Calculated properties

- zinc-blende boron arsenide (1 1 0) surface, d_slab = 6.7 Å: PBE E_vac − E_CBM 4.80 eV
- trigonal SnGeSi4 (11-20) surface (P3m1, No. 156), H-capped slab of thickness 6.1 Å: SCAN E_vac − E_CBM 3.29 eV
- monoclinic ordered SnS1.5Se0.5 (Cm, No. 8), 2D form, 1L: HSE06@PBE (remark: doubtful) E_vac − E_CBM 4.95 eV
- trigonal ordered Cd0.5Hg0.5S0.5Se0.5 (11-20) surface (P3m1, No. 156), d_slab = 4.2 Å: PBE E_vac − E_CBM 3.78 eV
- rhombohedral Li2NbBiO6 (11-20) surface (R-3, No. 148), d_slab = 7.8 Å: PBE E_vac − E_CBM 5.89 eV
- galena (lead sulfide), (0 0 1) surface, d_slab = 12.0 Å: HSE06 E_vac − E_CBM 2.98 eV; vs lab value: PbS (Fm-3m): electron affinity = 4.6 eV (300 K)
- perovskite magnesium metagermanate (0 0 1) surface (Pnma, No. 62), d_slab = 9.9 Å: LDA E_vac − E_CBM 5.17 eV
- W2MoTe4Se2, 2D form: PBEsol E_vac − E_CBM 3.59 eV
- beta-gallium(II) sulfide (P63/mmc, No. 194), 2D form, number of layers: 4: optB88-vdW E_vac − E_CBM 3.99 eV
- monoclinic Hf2ZrSSe5 (Cm, No. 8), 2D form, 1L: HSE06@PBE E_vac − E_CBM 4.61 eV
- GaAl4Sb5 (Imm2), (100) surface, 8.7 Å film: PBEsol E_vac − E_CBM 4.18 eV
- 1T-tin diselenide (P-3m1, No. 164), 2D form, 1L: r2SCAN+rVV10 E_vac − E_CBM 5.26 eV; vs lab value: SnSe2 (P-3m1): electron affinity = 5.18 eV (n-type)